Calculated properties

Formula & Space group & Theory & net spin moment [μ_B/atom] \\
\hline
FeRh2B & Pnma & r²SCAN & 1.07 \\
CrSbO5 & C2/c & r2SCAN+U & 0.00 \\
Ac2Fe2Si2C & C2/m & r²SCAN & 0.00 \\
ordered CoSb0.75As0.25 & Pmm2 & r²SCAN & 0.00 \\